Computed values

According to r²SCAN, gallium aluminum nitride (GaAlN2) (P3m1, #156) has a mass density of 4.75 g/cm³, an energy relative to competing phases of 8 meV/atom and an atomization energy per atom of 5.14 eV/atom.

According to r²SCAN, the Ir-Au compound IrAu8 (I4/mmm, #139) has a mass density of 19.06 g/cm³, an energy relative to competing phases of 162 meV/atom, an atomization energy per atom of 3.67 eV/atom and a total density of states (TDOS) at EF of 0.53 per eV per atom.

At the r²SCAN+rVV10 level, copper titanium tungsten sulfide (Cu6TiWS8) (F-43m, #216) shows a mass density of 4.62 g/cm³, an energy relative to competing phases of 3 meV/atom and an atomization energy per atom of 4.56 eV/atom.

At the r²SCAN level, the Fe-Ni compound Fe5Ni2 (I4/mmm, #139) shows a mass density of 8.21 g/cm³, an energy relative to competing phases of 46 meV/atom, an atomization energy per atom of 4.69 eV/atom and a total density of states (TDOS) at EF of 0.83 per eV per atom.